With PBEsol, we obtain for cubic Pt₃NiSi₈ (Pm3̄m, no. 221) (remark: doubtful) a mixing energy relative to NiSi₂ and PtSi₂ in the Fm3̄m structure of 20.16 meV per atom.